DFT results

When polar orthorhombic (space group No. 29) Hf0.5Zr0.5O2 with Sn on 6.25% of cation sites and uncompensated V_O on 3.12% of the O sublattice (no applied stress, one SQS realization with cell contents Hf15Zr15Sn2O62) is calculated with HSE06 hybrid DFT (remark: not checked against measurements), the calculated band-gap energy (counting any defect levels) is 3.51 eV.

We ran r2SCAN ΔSCF on r2SCAN+rVV10 geometries on a surface Ru atom (bonded to 9 Ru, and to Cl of the adsorbate; 1.2 Å below the adsorbate-free surface's top heavy atom) beside intact adsorbed SiCl2 on Ru(0001), with a quarter layer of O in hcp hollows (2×2) (coverage 0.99 per nm²) (remark: its lab check passed, but had no case like this; a bond of the surface opens) and found that its binding energy of the Ru 3d5/2 photoemission line (zero at the Fermi level, calibrated using one measured line) is 279.68 eV, its Ru 3d5/2 chemical shift referenced to the substrate's own Ru 3d5/2 line is -0.31 eV, its initial-state component of the Ru 3d5/2 binding energy shift with respect to the substrate line is -0.27 eV and its final-state contribution to the Ru 3d5/2 core-level shift relative to the substrate peak is -0.04 eV.

We ran ωB97M-V/SMD//B3LYP-D4 on the first transition state in the aqueous cleavage of the Si-Si bond of SiF-Si under the dimer of a nine-atom cage cut from Si(100) and capped with H (a cluster model of silicon) by HF (3 further explicit waters, etchant at 1 mol/L, associative path; at this point: Si-F forms and H transfer) and found that its Wiberg bond order (WBO) of the silicon–silicon bond to the leaving group is 0.94, its intrinsic atomic orbital partial charge on the central silicon atom is 0.71 e, its IAO-derived partial atomic charge on the Si being displaced is 0.21 e and its Wiberg index for the partially formed Si-F bond is 0.21.

When tricarbonyl(trimethylenemethane)ruthenium adsorbed on a full inhibitor layer of butylphosphonic acid (bound by BuPO3H2 + OH* → PC4H10O3* + H2O; 5.6 per nm²), less one molecule per cell, on Cu2O(100) with 5.6 bridging OH per nm² (a model of copper's native oxide) (1.43 nm² cell) is calculated with HSE06-D3(BJ)//r2SCAN+rVV10 (remark: not checked against measurements; the reference layer relaxed to a lower form), the adsorption energy of the intact molecule, negative when bound is -0.61 eV.